- Na4MgGe2Se6 in C2, No. 5, substitutional Li on the Na site (site 4 of 4), 1 of 8 replaced: MACE-MPA-0+D3(BJ) (machine-learned potential) substitution energy 0.07 eV
- hexagonal GeSb4Te7 in P-3m1, Ru substituting for Ge, 1 in 4: r2SCAN+rVV10 substitution energy 0.51 eV
- Mn2B in I4/mcm, No. 140, substitutional Co on the Mn site, 1 of 16 replaced: r2SCAN (remark: doubtful: it includes the strain energy of another functional's geometry) substitution energy -1.78 eV
- Ta4GaTe4Se4 in F-43m, Al substituting for Ga, 1 in 4: PET-MAD-S 1.6 (machine-learned potential) substitution energy -0.31 eV
- SrCa4O5 in C2/m, No. 12, substitutional S on the O site (next to 4 Ca and 2 Sr), 1 of 15 replaced: HSE06 substitution energy 2.86 eV
- Tl4ZrTe4 in C2/m, No. 12, substitutional I on the Te site (next to 4 Tl and 2 Zr), 1 of 12 replaced: PBEsol substitution energy -0.39 eV
- Na2CdGeSe4 in I-4, No. 82, substitutional Ga on the Ge site, 1 of 4 replaced: r2SCAN+D3(BJ) (remark: doubtful: it includes the strain energy of another functional's geometry) substitution energy 0.34 eV
- TaNb3Mo in P-1, V substituting for Ta, 1 in 6: PBEsol substitution energy 0.26 eV
- rock-salt InP in Fm-3m, No. 225, substitutional Ca on the In site, 1 of 16 replaced: LDA (remark: doubtful: it includes the strain energy of another functional's geometry) substitution energy -1.86 eV
- Sc2Rh5CuB2 in P4/mbm, No. 127, substitutional Li on the Cu site, 1 of 4 replaced: HSE06 (remark: doubtful: it includes the strain energy of another functional's geometry) substitution energy -0.33 eV
- LaLuSc2O6 in Imm2, No. 44, substitutional Y on the Sc site, 1 of 6 replaced: PBEsol substitution energy 0.68 eV
- ScAg3As2O8 in C2/m, No. 12, substitutional S on the O site (site 1 of 3), 1 of 16 replaced: LDA (remark: doubtful: it includes the strain energy of another functional's geometry) substitution energy 2.94 eV
- HfZrTiN3 in P-6m2, No. 187, substitutional O on the N site (next to 3 Hf, 2 N and 3 Ti), 1 of 24 replaced: PBEsol substitution energy -1.67 eV
- TiMo3Si2C6 in P3m1, No. 156, substitutional B on the C site (site 5 of 6), 1 of 24 replaced: LDA (remark: doubtful: it includes the strain energy of another functional's geometry) substitution energy 0.59 eV
- LaNb2Fe9 in C2/m, No. 12, substitutional Hf on the Nb site, 1 of 6 replaced: r2SCAN (remark: doubtful) substitution energy -0.83 eV
- SiO2 in P6322, H substituting for O (site 1 of 2), 1 in 24: HSE06 substitution energy 7.00 eV